First-principles data

non-crystalline In–Ga–Zn oxide with [In]:[Ga]:[Zn] = 5:1:6, In atom (neighbours O at 2.06, 2.06, 2.14, 2.15 and 2.18 Å; nearest metal Zn at 3.18 Å; 2.43 Å from the defect) at interstitial H (charge +1; as a hydroxyl; nearest metals Zn at 2.3 Å, In at 2.4 Å, In at 2.5 Å, Zn at 2.6 Å and In at 3.0 Å) by r2SCAN ΔSCF (remark: not checked against measurements; a learned potential made the glass; without the cell's charged background, about 0.2 eV higher per unit of positive charge) → E<sub>B</sub>(In 3d) − ⟨E<sub>B</sub>(In 3d, defect-free film)⟩ 0.12 eV
otherwise H-covered Si(001)-2×1, reaction SiHCl3(g) → SiHCl2* + Cl* (dissociative adsorption) at the two atoms of one dimer (bare Si and bare Si), 2.36 nm² cell by HSE06-D3(BJ)//r2SCAN+rVV10 (remark: r2SCAN+rVV10 missed its lab check on barriers) → energy barrier measured from the adsorbed state 0.14 eV, E<sub>TS</sub> relative to separated reactants -0.39 eV, reverse activation energy 2.25 eV, overall activation energy, largest rise from any state to a later one 0.14 eV
gas-phase reaction AlH2(EtCp) → AlH + EtCpH, EtCpH: 1-ethylcyclopentadiene by ωB97M(2)//PBE0-D3(BJ) (remark: the same calculation in ωB97M-V missed its lab check on main-group barriers; a bond opens before this saddle, over an unknown barrier) → transition-state enthalpy relative to reactants at 298 K, one step 206.3 kJ mol⁻¹
AlHMe2 adsorbed on hydroxylated monoclinic ZrO2(-111), with 4.5 bridging OH per nm², coverage 0.75 × 10¹⁴ cm⁻², molecular state by r2SCAN+rVV10 (remark: a bond of the surface opens) → net Bader charge of the adsorbate 0.23 e, vacuum-level change caused by the adsorbate 0.51 eV
TiN(100) (clean surface), reaction [CH3O]* + Ru(EtCp)(dmpd) → dmpd* + [CH3O]Ru(EtCp) (Ru(EtCp)(dmpd) = (2,4-dimethylpentadienyl)(ethylcyclopentadienyl)ruthenium) at a full inhibitor layer of trimethoxy(propyl)silane (bound by Si(nPr)(OMe)3 → SiC5H13O2* + CH3O*; 1.7 per nm²), 1.78 nm² supercell by r2SCAN+rVV10 (remark: not checked against measurements; from a constrained structure, not a true saddle) → E<sub>TS</sub> relative to the separated reactants 4.43 eV
ZrSiO4 (I41/amd), As on O's site by DFT-HSE06 → d<sub>NN</sub>(As–O) at q = +5 1.79 Å, off-center displacement of As (charge state +5) 1.43 Å, d<sub>NN</sub>(As–O) at q = +3 1.83 Å, off-center displacement of As (charge state +3) 1.18 Å, d<sub>NN</sub>(As–O) at q = +1 1.91 Å, off-center displacement of As (charge state +1) 0.83 Å
monoclinic HfO2(001) between TaC(001) electrodes, model's 39 C atoms bonded to six Ta in the electrode in a stack by PBEsol on r2SCAN geometries (remark: atoms' shifts narrowly missed their lab check; one small model of the interface) → initial-state ⟨ΔE<sub>B</sub>⟩ of C 1s referenced to the mean line inside the electrode 0.01 eV, lowest carbon 1s core-level binding-energy shift (initial state) from the average over the interior of the electrode -0.09 eV, maximum C 1s initial-state CLS with respect to the average line position in the electrode interior 0.14 eV
α-cristobalite SiO<sub>2</sub>(101) surface with 4.9 single silanols/nm², etch step (*O)3SiF + CF4(g) → (*O)2SiF2 + *OCF3 (CF4 breaking the Si-O back bond), 1.63 nm² surface cell by HSE06-D3(BJ)//r2SCAN+rVV10 with a CCSD(T) cluster correction (remark: not checked against measurements) → reactant adsorption energy (negative if bound) -0.17 eV, ΔE (separated reactants → product) 0.45 eV
InGaZnO<sub>4</sub> (amorphous), Zn atom (bonded to 4 O; 3.36 Å from the defect) at an O vacancy holding two H (charge 0; as two H on metals; the missing O was bonded to 1 In and 2 Ga; nearest metals Ga at 2.0 Å, Ga at 2.0 Å, In at 2.4 Å, Zn at 2.9 Å and Zn at 3.0 Å) by HSE06 on r2SCAN geometries (remark: such values missed their lab check; a learned potential made the glass) → C_Q(⁶⁷Zn) 21.9 MHz
inward diffusion of S at the Al/Ni-terminated NiAl(110) surface, 1.4 S atoms/nm², from its most stable site on the surface to that 2.15 to 4.3 Å deep by rev-vdW-DF2 (remark: not checked against measurements; the highest saddle was missed, so the barrier is only a lower bound; rough, as the saddle is mainly a motion of other atoms; the saddle leads to a state with a displaced host atom) → pre-exponential factor at 300 °C 4.5e+12 s⁻¹
NaHg2 (P6/mmm), r2SCAN structure by LAK + Boltzmann transport with a constant mean free path (remark: the same calculation in r2SCAN missed its lab check; the lattice has imaginary phonons at 295 K in one or more functionals) → 1/(e·abs(mean R<sub>H</sub>)) at 295 K 8.89 ×10²² cm⁻³, Hall mobility at 295 K normalized to a 1 nm mean free path 0.519 cm²/Vs
SiHOC(CH<sub>3</sub>)(CHC(CH<sub>3</sub>)(O))* → acac* + SiH* on Rh(211), acac: acetylacetonate by optB88-vdW//rev-vdW-DF2 (remark: not checked against measurements; a bond is so stretched that an adsorbate may be little more than its pieces) → reaction energy with each species adsorbed separately -0.45 eV
isolated system of one neutral nitrogen atom and one neutral tellurium atom, ΔE = E<sub>pair</sub> − ΣE_atom, lowest electronic state identified by scalar-relativistic LDA (remark: not checked against measurements) → interaction energy ΔE<sub>int</sub> at 0.45 Å 1026.1 eV, interaction energy ΔE<sub>int</sub> at 0.5 Å 760.6 eV, interaction energy ΔE<sub>int</sub> at 0.6 Å 430.2 eV, interaction energy ΔE<sub>int</sub> at 0.7 Å 254.9 eV, interaction energy ΔE<sub>int</sub> at 0.8 Å 158.3 eV, interaction energy ΔE<sub>int</sub> at 0.9 Å 100.9 eV
MoCl adsorbed on Mo(111) by optB88-vdW//rev-vdW-DF2 (remark: the same calculation in rev-vdW-DF2 missed its lab check) → ΔE<sub>f</sub> (vs. Mo(s), HCl(g), H<sub>2</sub>(g)) -2.13 eV
one Ag atom filling a single Co vacancy 0.2 Å beneath the Al/Co-terminated (110) facet of CoAl by r2SCAN+rVV10 on rescaled rev-vdW-DF2 geometries (remark: the same calculation in rev-vdW-DF2 missed its lab check on pure metals; the slab may have a lower magnetic state) → E<sub>f</sub>(Ag_Co) vs. solid Ag and FM bulk Co 0.00 eV, segregation energy relative to the equivalent site 4.1 Å below the surface (negative if this site is favored) -2.12 eV
gaseous 1-C4H8, name: 1-butene by binary-encounter-Bethe (BEB) theory on Hartree-Fock orbitals with an ωB97M-V threshold → maximum total electron-impact ionization cross section 10.2 Å²
HCO/Ru(10-15) by optB88-vdW//rev-vdW-DF2 (remark: the same calculation in rev-vdW-DF2 missed its lab check) → E<sub>f</sub> [CH<sub>4</sub>(g)/H<sub>2</sub>O(g)/H<sub>2</sub>(g) reference] 0.71 eV
F dopant at the O site of amorphous In-Zn-O with cation ratio In:Zn = 2:1, O site, d(O–In) = 2.11, 2.14, 2.16 Å and d(O–Zn) = 2.39 Å in the defect-free cell by DFT-r2SCAN (remark: a learned potential made the glass; not checked against measurements; one site in one model; in a larger cell the conduction band may take its electrons; includes a lasting rearrangement of the glass) → (+1/−1) transition level below the conduction band -1.19 eV
otherwise H-passivated Si(001)-2×1 surface, reaction SiH3Cl(g) → SiH2Cl* + H* (dissociative adsorption) at the two atoms of one dimer (bare Ge and bare Ge), 2.36 nm² surface cell by rev-vdW-DF2//r2SCAN+rVV10 (remark: not checked against measurements) → adsorption energy before reaction (negative if bound) -0.33 eV, reaction energy ΔE, separated reactants → product -1.56 eV
reaction Zn(C2H5)(hfac)* → Zn(hfac)* + C2H5* on Ir(111), hfac: hexafluoroacetylacetonate by harmonic transition-state theory on optB88-vdW//rev-vdW-DF2 (remark: the same calculation in rev-vdW-DF2 missed its lab check on barriers) → log10(k<sub>1</sub>/s⁻¹), forward step, T = 200 °C 11.3, log10(k<sub>1</sub>/s⁻¹), forward step, T = 300 °C 11.5, log10(k<sub>1</sub>/s⁻¹), forward step, T = 400 °C 11.6, log10 of the reverse rate coefficient in s⁻¹ per surface site at 300 °C, for unit coverages of the reacting species 8.3, log10 of the reaction probability per incident gas molecule at 300 °C 0.0
free-standing α-Al<sub>2</sub>O<sub>3</sub> in the corundum structure (R-3c, (11-20) slab, thickness = 6 cation layers), HF adsorbed on both surfaces at 2 per 36 Å² each, indexed to lattice parameters 4.8, 4.8 and 13.0 Å by r2SCAN+rVV10 (remark: not checked against measurements) → mean QTAIM charge of the cations in cation plane 1 from the surface (top and bottom averaged) 2.52 e, mean QTAIM charge of the cations in cation plane 2 from the surface (top and bottom averaged) 2.52 e, mean QTAIM charge of the cations in cation plane 3 from the surface (top and bottom averaged) 2.52 e
In-substituted wurtzite AlN (33.3% cation-site substitution), (0001) film, equibiaxial strain +3%, one SQS realization (Al<sub>32</sub>In<sub>16</sub>N<sub>48</sub>), single polarization domain by r2SCAN+rVV10 (remark: not checked against measurements) → elastic stiffness constant C<sub>11</sub> 285 GPa, elastic stiffness constant C<sub>12</sub> 94 GPa, elastic stiffness constant C<sub>13</sub> 99 GPa, elastic stiffness constant C<sub>33</sub> 264 GPa, elastic stiffness constant C<sub>44</sub> 96 GPa
non-crystalline In–Ga–Zn oxide with [In]:[Ga]:[Zn] = 5:1:3, H atom (of a hydroxyl; nearest O at 0.983 and 1.89 Å; its O has Zn at 2.09 Å (which has 4 O), Zn at 2.10 Å (4 O), In at 2.21 Å (5 O)) at an O vacancy holding two H (charge +2; as one H on metal and a hydroxyl; the missing O was bonded to 3 In and 1 Ga; nearest metals Ga at 1.8 Å, In at 2.3 Å, In at 2.3 Å, In at 2.3 Å and In at 3.5 Å) by HSE06 on r2SCAN geometries (remark: such values missed their lab check, which had only other elements; a learned potential made the glass) → quadrupolar coupling C_Q(²H) 0.242 MHz, quadrupolar asymmetry parameter η<sub>Q</sub> 0.04
fluorinated w-ZnO(10-10) (11.9 F/nm²), reaction Zn* + 2 F* + 2 NMe3(g) → Zn vacancy + ZnF2(NMe3)2(g) at a top Zn atom (originally bonded to 4 F and 1 O), 1.34 nm² surface cell by RPBE//r2SCAN+rVV10 (remark: not checked against measurements; the surface is metastable, as it has a lower form) → ΔE<sub>rxn</sub> per atom removed (overall reaction) 0.37 eV
Si (Fd-3m) with In on 1.56% of the Si sites (7.7×10²⁰ cm⁻³), periodic array of neutral dopants, at the undoped r2SCAN lattice, no spin-orbit coupling by LAK on r2SCAN geometries (remark: not checked against measurements) → Fermi energy below the valence band edge for jellium doping of the pure host to the same hole density 0.254 eV
Chevrel-phase Mo<sub>3</sub>Se<sub>4</sub>, structure optimized with r2SCAN by LAK → Fermi velocity averaged over the Fermi surface 1.64 ×10⁵ m/s
conversion of [SiO<sub>2</sub>(OH)<sub>2</sub>]²⁻ and C<sub>6</sub>H<sub>8</sub>O<sub>7</sub> to [Si(C<sub>6</sub>H<sub>5</sub>O<sub>7</sub>)(OH)<sub>3</sub>]²⁻ and H<sub>2</sub>O in the aqueous phase, ligand, in any protonation state: citrate by ωB97M-V/SMD//B3LYP-D4 with no outer waters (remark: not checked against measurements, and ωB97M-V/SMD's mean absolute error on binding constants is 8.1 log units) → logarithm of the equilibrium constant (log_10 K) at 25 °C 27.7, standard molar Gibbs energy of reaction at 25 °C -157.8 kJ mol⁻¹
reaction CoCl<sub>3</sub>(g) + e⁻ → CoCl<sub>2</sub>⁺(g) + Cl⁻(g) + e⁻ by ωB97M-V//ωB97X-D3(BJ) (remark: not checked against measurements) → minimum energy thermochemically required for the reaction at 0 K 8.84 eV
gas-phase reaction RhCp(C2Me2)(CO) → RhCp(C2Me2) + CO, C2Me2: 2-butyne by PBE0-D3(BJ) (remark: not checked against measurements) → bond dissociation enthalpy at 298 K 135.9 kJ mol⁻¹, entropy of reaction at 298 K and 1 bar 156 J/(mol K)
bare W(110), inhibitor layer of (dimethylamino)trimethylsilane (bound by SiMe3(NMe2) → SiC5H14N* + ½ H2), 1.48 nm² cell, 0.7 molecules per nm² by r2SCAN+rVV10 → vdW surface coverage fraction 0.29, diameter of the largest gap in the layer 7.6 Å, average elevation of the molecules' outermost atoms above the surface 5.4 Å
gaseous BCl2(NHMe), name: dichloro(methylamino)borane by r2SCAN-D4//ωB97X-D3(BJ) (remark: not checked against measurements; the ion is at best metastable) → VDE of the anion 0.81 eV
otherwise clean InP(001)-2×4 with mixed dimers, reaction AsH3(g) + CH3* → AsH2* + CH4(g) (exchange with a surface group; the molecule's H atom bonds to the surface group's C atom, and the rest of the molecule stays on the surface) at a surface In atom, a neighbouring P bears H, 2.77 nm² cell by RPBE//r2SCAN+rVV10 (remark: not checked against measurements) → adsorption energy before reaction (negative if bound) 0.16 eV, energy change on going from the separated reactants to the separated products -0.70 eV, pre-desorption reaction energy, from separated reactants to adsorbed products -0.64 eV, desorption energy of the gaseous product -0.06 eV